DFT results

r²SCAN predicts that SrY2ZnO5 (strontium yttrium zinc oxide) (P2_1/m) has a total magnetic moment per atom of 0.00 μ_B/atom.
r²SCAN predicts that Mn7Ge (manganese germanide) (Imm2) has a calculated band-gap energy of 0.00 eV.
r²SCAN+U gives Mg3CoAl2O8 (C2/m) a B0 of 180 GPa.
r²SCAN+rVV10 predicts that Ni2MoS5 (P63/mmc) (remark: the magnetic order is undecided) has a largest local moment of 0.35 Bohr magnetons, a saturation magnetization of 0.02 T, a magnitude of the spin polarisation P at the Fermi energy of 1 % and an energy by which FM order is favored over the best competing order of -1 meV per magnetic atom.
r²SCAN+U gives MnScMoO4 (manganese scandium molybdenum oxide) (Imma) a total magnetic moment per atom of 0.00 μ_B/atom.
r²SCAN gives FeTiTe (iron titanium telluride) (F-43m) a ρ_calc of 7.70 g cm⁻³, a formation energy with respect to competing phases of 150 meV/atom and an E_coh of 4.28 eV/atom.
r²SCAN predicts that a (010)-oriented surface of o-lithium manganese(III) oxide has an ionisation energy of 4.71 eV.
r²SCAN predicts that intermetallic Cs5NiBi3 (Cmcm) (spin-unpolarized) has a ρ_calc of 5.14 g cm⁻³, an E_coh of 1.96 eV/atom and a D(EF) of 0.659 per eV per atom.
ab initio molecular dynamics (r²SCAN+rVV10, at a learned potential's melting point) predicts that Mg4In14Sb17 (magnesium indium antimonide) (Cm) (temperature: melting, phases: both) (remark: with its light atoms made heavier) has a mean atomic D_liq at the calculated Tm (ab initio MD) of 2.2 10⁻⁵ cm²/s.
r²SCAN+DMFT at 600 K with U = 8.2 eV, paramagnetic gives AlV(BO3)2 (R-3) (u: 8.2, double counting: following, bands: r2scan, kelvin: 600) a charge gap of the paramagnetic DMFT solution of 2.2 eV, a largest long-lived local moment of the paramagnet along a single axis from dynamical mean-field theory of 1.99 Bohr magnetons and a highest DMFT-calculated instantaneous local moment along the quantization axis of 2.14 Bohr magnetons.
r²SCAN predicts that Zr3Cd2B4 (zirconium cadmium boride) (R-3m) has a ΔHf of -0.74 eV/atom.
HSE06 predicts that Fe2BP (P2_1) has a calculated band-gap energy of 0.00 eV.